DFT results

| compound | symmetry | system | experimental value | method | result |
|---|---|---|---|---|---|
| orthorhombic ordered Cs0.5Rb0.5NaTiO3 | Amm2, orthorhombic | +2.4% axial strain in the [100] direction | - | MACE-MPA-0 (machine-learned potential) | volume 16.3 Å³/atom |
| 2H-GaS | - | +0.75% axial strain in the [0001] direction | unstrained GaS (hexagonal, P63/mmc): smallest direct gap = 3.05 eV | HSE06+D3(BJ) | computed smallest direct gap 2.819 eV |